First-principles data

Within r²SCAN, Sr2Ca2Dy2NiAl2O11 (#12) is found to have a formation energy per atom of -3.1 eV atom⁻¹. In experiments on SnO2 (P42/mnm), the formation enthalpy is -138 kcal/mol, or -1.99 eV/atom (298 K). SnO2 (#61) was studied in r²SCAN, where its formation energy per atom equals -1.8 eV atom⁻¹. Within r²SCAN, Ti2Ag5B2 (#59) is found to have a formation energy per atom of -0.3 eV atom⁻¹. Within r²SCAN, Na2TaNbO4 (#187) is found to have a formation energy per atom of -2.4 eV atom⁻¹. Bi2O2(TeO3) (#8) was studied in r²SCAN, where its formation energy per atom equals -1.2 eV atom⁻¹. Within r²SCAN, HgCd4O5 (I4/m) is found to have a formation energy per atom of -1.1 eV atom⁻¹. Mg5WC4 (#59) was studied in r2SCANh, where its formation energy per atom equals 0.1 eV atom⁻¹. NaZnInWN4 (#7) was studied in HSE06, where its formation energy per atom equals -0.3 eV atom⁻¹. MgZn2Al2Ge2 (#164) was studied in GGA-PBEsol, where its formation energy per atom equals -0.1 eV atom⁻¹. Within r2SCAN+U, Rh2WO6 (#150) is found to have a formation energy per atom of -1.5 eV atom⁻¹. Within r2SCAN+U, BiCu4Ti2TaO12 (#1) is found to have a formation energy per atom of -2.0 eV atom⁻¹. Li16Cu32GaGe3Si12 (#107) was studied in r²SCAN, where its formation energy per atom equals -0.2 eV atom⁻¹. Li8(NO3)6(O2) (#14) was studied in r2SCAN+rVV10, where its formation energy per atom equals -1.1 eV atom⁻¹. Within r²SCAN, V3GaB8 (#187) is found to have a formation energy per atom of -0.5 eV atom⁻¹. Experimentally, MoS2 (P63/mmc) has a formation enthalpy of -65.8 kcal/mol (298 K). Within r2SCAN+rVV10, 2H-MoS2 (#194) is found to have a formation energy per atom of -1.0 eV atom⁻¹. KSrI3 (R3c) was studied in r²SCAN, where its formation energy per atom equals -1.8 eV atom⁻¹.